Calculated properties

## Al<sub>3</sub>Pt<sub>2</sub> [P-3m1, trigonal], vacancy-mediated Al self-diffusion jump, Al(2d) → equivalent Al(2d), d = 2.87 Å, jump vector (0.33, 0.67, -0.29) in units of a, b, c
r²SCAN results
remark: not checked against measurements
activation barrier for the jump: 0.81 eV

## theta-Al2O3 [C2/m], vacancy of Al, charge -2, spin 1/2, on the Al site with 4 O at a mean 1.77 Å, about Cs symmetry
PBEsol on HSE06 geometries results
net unpaired spin on all aluminum atoms combined: -0.01 electrons
net unpaired spin on all oxygen atoms combined: 1.01 electrons

## LaScO<sub>3</sub> in its perovskite form, (001) film, +1% epitaxial strain, P21/m structure, pseudocubic cell with a ≤ b
LDA results
remark: not checked against measurements
length of lattice vector a: 4.033 Å
unit cell parameter b: 4.033 Å
cell length c: 3.966 Å
unit-cell volume per formula unit (V/Z): 64.48 Å3
mean metal–anion–metal bridging angle between octahedra: 148.3 °
maximum lattice angle deviation from 90°: 1.2 °

## amorphous In-Ga-Zn oxide (In:Ga:Zn = 1:1:2), Ga atom (bonded to 4 O at 1.82 to 1.87 Å) (the lower in coupling of 2 such), defect-free, quenched sample 6
r²SCAN results
remark: such values missed their lab check; a learned potential made the glass
C_Q (e²qQ/h) of ⁷¹Ga: -6.1 MHz
quadrupole asymmetry parameter η: 0.33

## homogeneous gas reaction in which TaI<sub>5</sub> and Al(C<sub>2</sub>H<sub>5</sub>)<sub>3</sub> swap ligands to yield Ta(C<sub>2</sub>H<sub>5</sub>)I<sub>4</sub> and Al(C<sub>2</sub>H<sub>5</sub>)<sub>2</sub>I
transition-state theory with Eckart tunneling on ωB97M-V//ωB97X-D3(BJ) results
remark: not checked against measurements; overstated, as the saddle lies below the reactants
high-pressure-limit log₁₀(reaction efficiency per collision) at 100 °C: -2.5
high-pressure-limit log₁₀(reaction efficiency per collision) at 200 °C: -3.5
high-pressure-limit log₁₀(reaction efficiency per collision) at 300 °C: -4.1
high-pressure-limit log₁₀(reaction efficiency per collision) at 400 °C: -4.5

## monoclinic HfO2 [P21/c], Li on Hf's site, net spin 1 μB at charge -2 and 0 μB at charge -3
DD-r2SCAN results
remark: one charge is never the lowest (negative U)
charge-state transition level (2−/3−) referenced to the VBM: 1.92 eV
charge-state transition level (2−/3−) under the CBM: 4.66 eV

## SiC [P6<sub>3</sub>mc, hexagonal], N_Si at a single Shockley stacking fault (1SSF) of type (4,2) on (0001), 6H polytype, Zhdanov notation read towards the Si face, charge state +1
PBEsol on r2SCAN geometries results
remark: not checked against measurements
dopant segregation energy at the site closest to the fault plane, taken from the side of the polar fault with the lower dopant energy, negative values meaning segregation is favored: 0.104 eV
dopant segregation energy at the most favorable site near the fault, taken from the side of the polar fault with the lower dopant energy, negative values meaning segregation is favored: 0.056 eV

## CH<sub>3</sub>CNHCH<sub>3</sub>/Ir(111)
rev-vdW-DF2 results
remark: this method missed its lab check
E<sub>f</sub> [CH<sub>4</sub>(g)/NH<sub>3</sub>(g)/H<sub>2</sub>(g) reference]: 1.28 eV

## nitrogen incorporated in place of oxygen in an amorphous oxide of In, Ga and Zn in the atomic ratio 5:1:3, charge +1, as N bonded to an O, with O bonded to Zn at 1.88 Å, In at 2.26 Å, Zn at 2.34 Å, and N bonded to Zn at 1.89 Å, Zn at 1.92 Å, In at 2.25 Å
r²SCAN results
remark: a learned potential made the glass
O–N bond length: 1.528 Å
highest harmonic vibrational frequency of the defect atoms (host fixed): 792 cm-1
Bader charge of that O: -0.89 e
Bader charge of that N: -0.87 e

## bare Cu(111), bis(cyclopentadienyl)dihydridomolybdenum adsorbed, 0.88 nm² cell
rev-vdW-DF2//r2SCAN+rVV10 results
remark: this method missed its lab check on desorption
non-dissociative adsorption energy (negative if bound): -1.09 eV

## 5-layer stack of WS2 in AbA BcB CaC AbA CaC stacking, anion positions in capital letters, lowest atomic plane first
r2SCAN+rVV10 results
separation of the closest atomic planes of layers 1 and 2 (numbered bottom to top): 3.130 Å
separation of the closest atomic planes of layers 2 and 3 (numbered bottom to top): 3.119 Å
separation of the closest atomic planes of layers 3 and 4 (numbered bottom to top): 3.119 Å
separation of the closest atomic planes of layers 4 and 5 (numbered bottom to top): 3.130 Å

## rocksalt (RS) Al<sub>0.75</sub>Sc<sub>0.25</sub>N supercell with 12.5 substitutional Ca atoms per 100 cation sites and 4.17 compensating vacancies per 100 N sites, fully relaxed Al<sub>30</sub>Sc<sub>12</sub>Ca<sub>6</sub>N<sub>46</sub> supercell, one special quasi-random structure
LDA results
remark: the same calculation in HSE06 missed its lab check
calculated VBM–CBM gap (counting any defect levels): 1.01 eV

## H_i in low-density a-InGaZnO<sub>4</sub> (ρ = 4.75 g/cm³), 168-atom cell, configuration 5, Fermi energy at the conduction band edge, ½H<sub>2</sub> reference
HSE results
remark: a learned potential made the glass; not checked against measurements
formation energy at the most stable site in charge state +1: -0.84 eV
energy of formation at the most favourable site (charge -1, only the hydride included at -1): 0.04 eV
formation energy E<sub>f</sub> at the most favorable site for OH with two neighboring trapped electrons at charge -1: -0.22 eV

## gas-phase dissociative electron attachment e⁻ + AlMe2(CH2Ph) → AlMe(CH2Ph)⁻ + CH3
PBE0-D3(BJ)//ωB97X-D3(BJ) results
remark: not checked against measurements
minimum energy thermochemically required for the reaction at 0 K: 2.27 eV

## amorphous In-Ga-Zn oxide (In:Ga:Zn = 3:1:2), O atom (bonded to 2 In and 1 Ga; to 1 In, 1 Ga and 1 Zn without the defect; 3.71 Å from the defect) at interstitial H (charge +1; as a hydroxyl; nearest metals Zn at 2.4 Å, In at 2.5 Å, Ga at 2.6 Å, Ga at 2.9 Å and In at 2.9 Å)
HSE06 on r2SCAN geometries results
remark: such values missed their lab check; a learned potential made the glass; includes a lasting rearrangement of the glass
¹⁷O QCC (C_Q): 5.76 MHz

## hydroxylated (101) face of α-cristobalite SiO<sub>2</sub> with 4.9 OH nm⁻² present as single silanols, band of the symmetric C-H stretch of CH2 bonded to two C (one mode per cell) at the reacting site after the step O-H* + Ru(EtCp)(dmpd) → O-Ru(EtCp)* + Hdmpd (dmpd = 2,4-dimethylpentadienyl), 1.6 nm² supercell
rev-vdW-DF2 results
remark: not checked against measurements; the product may have lower forms
surface-normal component of the infrared intensity per cell: 21 km/mol

## clean molybdenum (110) surface, reaction [C4H9S]* + Ru(EtCp)2 → EtCp* + [C4H9S]Ru(EtCp) (Ru(EtCp)2 = bis(ethylcyclopentadienyl)ruthenium) at a full inhibitor layer of butanethiol (bound by BuSH → C4H9S* + ½ H2; 5.9 per nm²), less one molecule per cell,, supercell area 1.54 nm², p<sub>gas</sub> = 10 Pa
transition-state theory on r2SCAN+rVV10 results
remark: not checked against measurements; a structure isn't fully relaxed; from a constrained structure, not a true saddle; the final products' energy is unknown; with estimated vibrations
log₁₀ of the net reaction rate per surface site (s⁻¹) at 150 °C, side reactions ignored: -51.8
log₁₀ of the net reaction rate per surface site (s⁻¹) at 250 °C, side reactions ignored: -42.2
log₁₀ of the net reaction rate per surface site (s⁻¹) at 350 °C, side reactions ignored: -35.6

## B-doped silica glass with B/Si = 4/15 (simulated as Si<sub>30</sub>B<sub>8</sub>O<sub>72</sub>), reaction Si-O + H2O → Si-OH + H-O of one molecule with one Si-O bond, for one representative 1.62 Å Si–O bond, attacked Si coordinated by 4 O, leaving O by 2 Si, Si–O–Si angle 136°
PBE0-D3(BJ) on r2SCAN+rVV10 geometries results
remark: barely checked against measurements; the glass is a bond-switching model; probably about 0.2 eV too low, to judge by coupled cluster on molecules; the highest of 2 saddles
relative TS energy ΔE<sub>TS</sub> (w.r.t. the gas-phase reactant and guest-free glass): 1.37 eV
activation barrier ΔE‡ referenced to the molecule's most stable precursor state at the bond: 1.34 eV

## β-Si<sub>3</sub>N<sub>4</sub>(0001) surface with 6.0 NH<sub>2</sub>/nm² and 6.0 NH/nm², reaction N-SiH2I* + NH3 → N-SiH2(NH2)* + HI (co-reactant's ligand exchange; following N-H* + SiH2I2 → N-SiH2I* + HI; the grafted Si is bonded to one NH of the surface), surface cell area 1.50 nm²
r2SCAN+rVV10 results
remark: this method missed its lab check on barriers
activation barrier from the adsorbed state: 0.39 eV
TS energy vs. separated reactants: 0.06 eV
backward barrier from the adsorbed products: 0.64 eV
overall activation energy, largest rise from any state to a later one, with desorption included: 1.08 eV

## solution-phase Si-Si bond oxidation of Si(SiH<sub>3</sub>)F<sub>2</sub>-SiH<sub>3</sub> (Si cluster model, oxidizer: Cl<sub>2</sub>, solvent: water), extra explicit H2O: 3, etchant: 1 mol/L, reaction type: multistep oxidation
r2SCAN-D4/SMD//B3LYP-D4 results
remark: this method missed its lab check
G<sub>rel</sub> of the reactant complex (RC) at 25 °C, with the infinitely separated reactants set to zero: 29.4 kJ/mol
first transition-state free energy with respect to infinitely separated reactants (silicon–oxygen bond formation and hydrogen transfer, 25 °C): 65.2 kJ/mol
Gibbs free energy change for forming the intermediate adduct from the separated reactants at 25 °C: 40.2 kJ/mol
relative Gibbs energy of TS2 at 25 °C (forming Si–Cl, breaking Si–Si and Cl–Cl, separated reactants = 0): 50.2 kJ/mol
free energy of the product complex with respect to the isolated reactants at 25 °C: -394.9 kJ/mol

## reaction Co(tmeda)Cl* + AlH(CH3)2Cl* → Co(tmeda)(CH3)Cl* + AlH(CH3)Cl* on Al/Co-terminated CoAl(110), tmeda: tetramethylethylenediamine
RPBE//rev-vdW-DF2 results
remark: this method puts whole depositions too far uphill
reaction energy with each species adsorbed separately: 0.35 eV

## reaction Ni(EtCp)2* → Ni(cyclo[C(CHCH3)CHCHCHCH])(EtCp)* + H* on Si-terminated NiSi2(111)
rev-vdW-DF2 results
carbon-hydrogen distance in the activated complex (bond being broken): 1.62 Å
ν<sub>imag</sub> of the transition state (magnitude, slab frozen): 633 cm-1
net Bader charge of the adsorbate at the transition state: -0.73 e
ΔZPE‡ (forward): -0.18 eV

## ZrSi [Cmcm, orthorhombic], Zr vacancy
r²SCAN results
ΔV<sub>rel</sub>, 192-site supercell: -2.4 Å3
d<sub>min</sub>(vacancy–Si): 2.64 Å

## breakdown of Ti(NH<sub>2</sub>)(HI) already adsorbed on N/Ti-terminated TiN(100) into Ti(NH<sub>2</sub>)* and HI*
harmonic transition-state theory on optB88-vdW//rev-vdW-DF2 results
remark: the same calculation in rev-vdW-DF2 missed its lab check on barriers
200 °C forward rate constant, log10(k/s⁻¹): 6.0
300 °C forward rate constant, log10(k/s⁻¹): 7.3
400 °C forward rate constant, log10(k/s⁻¹): 8.3

## gas-phase reaction [HfCl4]2 → 2 HfCl4
a collision-limit estimate on r2SCAN-D4//PBE0-D3(BJ) results
remark: not checked against measurements; at the collision or kT/h limit
log10 of an upper bound on the high-pressure rate constant in s⁻¹ at 200 °C: 13.0

## cubic TiSrO<sub>3</sub> [Pm-3m, cubic], Mo interstitial defect
r²SCAN results
Q<sub>Bader</sub>(Mo), q = +6: 2.67 e
Q<sub>Bader</sub>(Mo), q = +5: 2.42 e
Q<sub>Bader</sub>(Mo), q = +2: 1.41 e
Q<sub>Bader</sub>(Mo), q = +1: 1.20 e

## hydroxylated hexagonal La2O3(0001), with 10.0 OH per nm², reaction SiMe3(NMe2) → SiMe3* + NMe2* (with further changes of bonds; SiMe3(NMe2) = (dimethylamino)trimethylsilane), 1.20 nm² cell, gas at 10 Pa
transition-state theory on ωB97M-V//r2SCAN+rVV10 results
remark: r2SCAN+rVV10 missed its lab check on sticking probabilities; other bonds change too; the slab has a lower form; the surface has many forms, and lower ones may exist; with estimated vibrations
log₁₀ of the net reaction rate per surface site (s⁻¹) at 150 °C, side reactions ignored: -7.8
log₁₀ of the net reaction rate per surface site (s⁻¹) at 250 °C, side reactions ignored: -6.9
log₁₀ of the net reaction rate per surface site (s⁻¹) at 350 °C, side reactions ignored: -6.3
log₁₀ of the net reaction rate per surface site (s⁻¹) at 450 °C, side reactions ignored: -5.9

## Si(100)-(2×1), with one F on each dimer atom, etch step (*Si)2(*SiF)SiF + CF2(g) → (*Si)2SiF-CF2-*SiF (CF2 inserting into the Si-Si dimer bond), 1.18 nm² cell
transition-state theory on RPBE//r2SCAN+rVV10 results
remark: r2SCAN+rVV10 missed its lab check on barriers; a barrierless path may exist
log base 10 of the number of barrier crossings per second per open site from the gas at 25 °C and 1 Torr: -6.9
log base 10 of the number of barrier crossings per second per open site from the gas at 250 °C and 1 Torr: -3.2
log base 10 of the number of barrier crossings per second per open site from the gas at 600 °C and 1 Torr: -1.0

## the aqueous conversion of [MoO2(C2O4)(H2O)2] (distorted octahedral, singlet, ligand bound by 2 carboxyl O) to [MoO2(C2HO4)(OH)(H2O)] (octahedral, singlet, ligand bound by 2 carboxyl O, protonated at carboxyl O), balanced by liquid water; ligand, in any protonation state: oxalate
LC-ωPBE-D3(BJ)/SMD//B3LYP-D4 with no outer waters results
remark: not checked against measurements
standard Gibbs free energy change at 25 °C: -7.3 kJ/mol

## amorphous Ga-Zn mixed oxide with a molar Ga-to-Zn ratio of 5:1, O atom (bonded to 3 Ga at 1.84 to 1.89 Å), defect-free quenched configuration #1
HSE06 on r2SCAN geometries results
remark: such values missed their lab check; a learned potential made the glass
¹⁷O QCC (C_Q): 5.20 MHz

## all-amorphous HfO<sub>2</sub>-on-InGa<sub>3</sub>Zn<sub>2</sub>O<sub>8</sub> stack, Ga atom (bonded to 5 O at 1.85 to 2.21 Å; 6.8 Å into the amorphous InGa3Zn2O8 from the interface) in a stack
HSE06 ΔSCF results
remark: atoms' shifts narrowly missed their lab check; one small model of the interface
Ga 2p BE shift (reference: mean peak position inside the amorphous InGa<sub>3</sub>Zn<sub>2</sub>O<sub>8</sub> film): 0.34 eV

## amorphous In2O3, O atom (bonded to 4 In; 3.94 Å from the defect) at an O vacancy (charge 0; the missing O was bonded to 4 In; nearest metals In at 1.6 Å, In at 1.8 Å, In at 2.4 Å, In at 2.5 Å and In at 3.7 Å)
r²SCAN results
remark: not checked against measurements; a learned potential made the glass; with the core hole its sign may differ
initial-state oxygen 1s core-electron binding energy minus its mean value in the film without defects: 0.07 eV
change in the atom's initial-state O 1s binding energy on introducing the defect: -0.06 eV